DFT-HSE06 predicts that Ge2SeTe (space group No. 8) (-1.5% isotropic strain within the (001) plane) (remark: doubtful: two programs disagree under PBEsol) has a shortest bond length from Se to its first coordination sphere of 2.639 Å and a longest Se–neighbour distance in the first coordination sphere of 3.146 Å. TASK predicts that SrCaPd2O6 (space group Amm2) (remark: doubtful) has a hole effective mass (harmonic mean over directions) of 2.198 m₀.